PBEsol (partly with r2SCAN force constants) + T-matrix and Boltzmann transport run on 4H-SiC, interstitial oxygen atom, 4H polytype, -2 charge state, defect concentration 1×10²⁰ cm⁻³, free-carrier scattering neglected, directionally averaged (remark: the same calculation in r2SCAN missed its lab check on dopants that give free carriers; the defect's scattering is probably a little low) finished: κL (300 K, massless defect, IFC perturbation only) = 276 W m⁻¹ K⁻¹
r2SCAN + T-matrix and Boltzmann transport run on cubic BN, interstitial arsenic atom, net charge +3 per defect, number density 1 x 10^20/cm^3, scattering by free charge carriers excluded (remark: this method missed its lab check on dopants that give free carriers; the defect's scattering is probably a little low) finished: lattice contribution to thermal conductivity at room temperature including boundary scattering with Lb = 20 nm = 45.1 W m⁻¹ K⁻¹, lattice contribution to thermal conductivity at room temperature including boundary scattering with Lb = 100 nm = 85.9 W m⁻¹ K⁻¹, lattice contribution to thermal conductivity at room temperature including boundary scattering with Lb = 1000 nm = 128 W m⁻¹ K⁻¹
r2SCAN + T-matrix and Boltzmann transport run on bixbyite In₂O₃, chlorine replacing oxygen, net charge +1 per defect, number density 1 x 10^20/cm^3, scattering by free charge carriers excluded (remark: this method missed its lab check on dopants that give free carriers; the defect's scattering is probably a little low) finished: κL (300 K, defect IFC perturbation only) = 12.2 W m⁻¹ K⁻¹
PBEsol (partly with r2SCAN force constants) + T-matrix and Boltzmann transport run on wurtzite GaN, tungsten replacing gallium, net charge +3 per defect, number density 1 x 10^20/cm^3, scattering by free charge carriers excluded (remark: the same calculation in r2SCAN missed its lab check on dopants that give free carriers; the defect's scattering is probably a little low; from a small supercell, whose images affect the defect strongly) finished: 300 K lattice thermal conductivity k⊥c = 86.2 W m⁻¹ K⁻¹, lattice thermal conductivity along the c axis at room temperature = 79.4 W m⁻¹ K⁻¹
HSE06 (partly with r2SCAN force constants) + T-matrix and Boltzmann transport run on B3 AlAs, iron replacing aluminum, neutral defect with 5 unpaired electrons, concentration 1 × 10²⁰ cm⁻³ (remark: the same calculation in r2SCAN missed its lab check; leaves out scattering by the defect's spin or reorientation) finished: lattice contribution to thermal conductivity at room temperature including boundary scattering with Lb = 20 nm = 7.92 W m⁻¹ K⁻¹, lattice contribution to thermal conductivity at room temperature including boundary scattering with Lb = 100 nm = 18.1 W m⁻¹ K⁻¹, lattice contribution to thermal conductivity at room temperature including boundary scattering with Lb = 1000 nm = 35.3 W m⁻¹ K⁻¹
PBEsol (partly with r2SCAN force constants) + T-matrix and Boltzmann transport run on zinc-blende GeSi (F-43m), interstitial Na, ordered model, charge +1, no free-carrier scattering (remark: the same calculation in r2SCAN missed its lab check on dopants that give free carriers; the real, disordered material conducts heat much less well) finished: 300 K lattice thermal conductivity at a defect density of 1E17 cm-3 = 109 W m⁻¹ K⁻¹, lattice component of the thermal conductivity at room temperature with 1 × 10¹⁸ defects per cm³ = 108 W m⁻¹ K⁻¹, phonon contribution to the thermal conductivity at room temperature with 1 × 10¹⁹ defects per cm³ = 102 W m⁻¹ K⁻¹, 300 K lattice thermal conductivity at a defect density of 1E20 cm-3 = 74.3 W m⁻¹ K⁻¹, lattice thermal conductivity (LTC) with 1 × 10^21 defects/cm^3 at room temperature = 35.7 W m⁻¹ K⁻¹
r2SCAN + T-matrix and Boltzmann transport run on zinc-blende GaAs (F4̄3m, cubic), carbon replacing gallium, net charge -1 per defect, number density 1 x 10^20/cm^3, scattering by free charge carriers excluded (remark: this method missed its lab check on dopants that give free carriers; the defect's scattering is probably a little low) finished: lattice contribution to thermal conductivity at room temperature including boundary scattering with Lb = 20 nm = 5.44 W m⁻¹ K⁻¹, lattice contribution to thermal conductivity at room temperature including boundary scattering with Lb = 100 nm = 9.84 W m⁻¹ K⁻¹, lattice contribution to thermal conductivity at room temperature including boundary scattering with Lb = 1000 nm = 15.3 W m⁻¹ K⁻¹
PBEsol (partly with r2SCAN force constants) + T-matrix and Boltzmann transport run on GaInZnO₄ (R3m, rhombohedral), calcium replacing gallium, ordered host, defect charge -1, defect density 1E20/cm³, carrier scattering of phonons omitted, direction-averaged (remark: the same calculation in r2SCAN missed its lab check on dopants that give free carriers; the defect's scattering is probably a little low; the real, disordered material conducts heat much less well) finished: lattice contribution to thermal conductivity at room temperature including boundary scattering with Lb = 20 nm = 5.02 W m⁻¹ K⁻¹, lattice contribution to thermal conductivity at room temperature including boundary scattering with Lb = 100 nm = 8.69 W m⁻¹ K⁻¹, lattice contribution to thermal conductivity at room temperature including boundary scattering with Lb = 1000 nm = 14.6 W m⁻¹ K⁻¹
r2SCAN + T-matrix and Boltzmann transport run on wurtzite AlN (P63mc), Pb on Al's site, charge +1, no free-carrier scattering, 1e20 defects/cm³, averaged over directions (remark: this method missed its lab check on dopants that give free carriers; the defect's scattering is probably a little low) finished: κL (300 K, defect IFC perturbation only) = 237 W m⁻¹ K⁻¹
r2SCAN + T-matrix and Boltzmann transport run on diamond cubic Si (Fd3̄m, cubic), zinc at a substitutional site, neutral defect with 2 unpaired electrons, concentration 1 × 10²⁰ cm⁻³ (remark: this method missed its lab check; leaves out scattering by the defect's spin or reorientation; rough, as its electronic state depends on the k-points; sensitive to a small gap between the defect's levels) finished: lattice contribution to thermal conductivity at room temperature including boundary scattering with Lb = 20 nm = 12.3 W m⁻¹ K⁻¹, lattice contribution to thermal conductivity at room temperature including boundary scattering with Lb = 100 nm = 22.0 W m⁻¹ K⁻¹, lattice contribution to thermal conductivity at room temperature including boundary scattering with Lb = 1000 nm = 34.1 W m⁻¹ K⁻¹
HSE06 (partly with r2SCAN force constants) + T-matrix and Boltzmann transport run on monoclinic Ga₂O₃, indium replacing gallium, oct. Ga site, uncharged, defect conc. 1E20/cm³, cell edges a > c > b (remark: the same calculation in r2SCAN missed its lab check) finished: lattice thermal conductivity along the a axis at room temperature = 11.5 W m⁻¹ K⁻¹, phonon thermal conductivity in the b direction at room temperature = 18.3 W m⁻¹ K⁻¹, κ_lat normal to the ab plane at room temperature = 15.3 W m⁻¹ K⁻¹
HSE06 (partly with r2SCAN force constants) + T-matrix and Boltzmann transport run on α-Al₂O₃, indium replacing aluminum, neutral defects, 1 × 10²⁰ cm⁻³, directionally averaged (remark: the same calculation in r2SCAN missed its lab check) finished: lattice contribution to thermal conductivity at room temperature including boundary scattering with Lb = 20 nm = 10.9 W m⁻¹ K⁻¹, lattice contribution to thermal conductivity at room temperature including boundary scattering with Lb = 100 nm = 16.5 W m⁻¹ K⁻¹, lattice contribution to thermal conductivity at room temperature including boundary scattering with Lb = 1000 nm = 23.3 W m⁻¹ K⁻¹